Calculated properties

t-ZrO<sub>2</sub>, ε_[001] = -1.2%, uniaxial by GW (G0W0 from PBE) → calculated band gap 5.38 eV [expt.: unstrained ZrO2 (tetragonal, P42/nmc): band gap 5.8 eV]
SnGeSe4 (P-421m) by r2SCAN → calculated band gap 0.00 eV
Sn3Ge4Te7 (C2/m), +1.5% biaxial strain in the (010) plane by HSE06@PBE (remark: doubtful: the step to a band edge, which was taken from another method's bands, may not hold here) → calculated band gap 0.28 eV
Cs<sub>2</sub>Ba<sub>2</sub>Cl<sub>3</sub>Br<sub>3</sub> (Pmm2, orthorhombic), with the lattice vectors of Cs<sub>2</sub>Pb<sub>2</sub>Cl<sub>3</sub>Br<sub>3</sub> by HSE06@PBE → calculated band gap 5.41 eV
NiMnSb (I-4m2, tetragonal) by LDA (remark: not the ground state) → calculated band gap 0.00 eV [expt.: NiMnSb (C1_b half-Heusler, F-43m): band gap 0 eV (metallic, no gap)]
Ru<sub>2</sub>Ir (P-3m1, trigonal) by LAK → calculated band gap 0.00 eV
Zn<sub>3</sub>InGaO<sub>6</sub> (R3m, rhombohedral), at p = 12 GPa by r²SCAN+rVV10 → calculated band gap 1.65 eV [expt.: Zn3InGaO6 (amorphous): optical gap 2.95 eV (298 K, nominal target composition, film Zn content differs, Tauc plot)]
Cd<sub>5</sub>ZnS<sub>6</sub> (P3m1, trigonal) by HSE06 → calculated band gap 2.35 eV